{"formula": "zinc-blende InP", "sg": "F-43m", "case": "vacancy of In, charge -2, spin 1/2, about C3v symmetry, nucleus: In with 4 P at 2.51 to 2.59 Å, 4.9 Å from the atom with the most spin, mean of 6 alike", "xc": "PBEsol on HSE06 geometries", "Voronoi spin population of the atom [electrons]": 0.000}
{"formula": "Ge-doped polar orthorhombic ZrO₂ (Pca2₁) with Ge on 9.38% of cation sites", "case": "stress-free, one quasi-random Zr29Ge3O64 cell, uniform polarization reversal with oxygen crossing the cation planes, through Pbcm", "xc": "HSE06 on r2SCAN+rVV10 geometries", "remark": "not checked against measurements; the polar phase is strongly distorted", "energy barrier to polarisation reversal, ΔE_b [meV per formula unit]": 204.7}